Calculations on Na2LiSbS4 (#82) with r2SCANh yield a calculated E_g (direct) of 3.232 eV.

With SevenNet-0 (machine-learned potential), we obtain for NaLiCuF6 (#163) a ΔE_f of -1.92 eV atom⁻¹.

With LDA (VWN), we obtain for LuIrAl (#189) a density of states N(E) averaged over approximately E_F ± 0.2 eV of 0.617 states/eV per atom.

With r2SCAN+rVV10, we obtain for NaCdF3 (#221) a mean atomic volume of 16.5 Å3/atom.